At the hybrid DFT (HSE06) level, C2H7NS (space group Cc) (remark: doubtful: it includes the strain energy of another functional's geometry) shows a formation energy of -0.22 eV per atom.
According to DFT (r2SCAN), Ga2Se5Sr2 (space group Ima2) has a mean electron effective mass of 0.32 electron masses.
According to DFT-PBEsol, O4PtSe (space group Cmcm) (at a pressure of 5 GPa) has a hole mass (harmonic mean over directions) of 1.800 m_e.
According to M11, In2MgSe4 (space group I422) (at a pressure of 4 GPa) has a theoretical smallest direct gap of 5.464 eV and a median energy of the optical transitions of 10.01 eV.
According to MACE-MPA-0 (machine-learned potential), Y3O2 (space group R-3m) has a bulk modulus of 86 GPa.
According to hybrid DFT (HSE06), Cs2NbBr2I4 (space group I4/mmm) (remark: doubtful: it includes the strain energy of another functional's geometry) has a formation energy of -1.27 eV per atom.
At the DFT (r2SCAN) level, BrH3Yb2 (space group P-3m1) shows an elastic constant C13 of 20.86 GPa, an elastic constant C33 of 104.9 GPa, an elastic constant C44 of 38.36 GPa, a Poisson's ratio (Hill average) of 0.213, a longitudinal speed of sound in a polycrystal of 3.504 km/s and a transverse speed of sound in a polycrystal of 2.115 km/s.
According to hybrid DFT (HSE06), Mo3S6Se2W (space group Imm2) (shear strain of +1.8% between the [001] and [100] directions) has a theoretical band gap of 1.18 eV.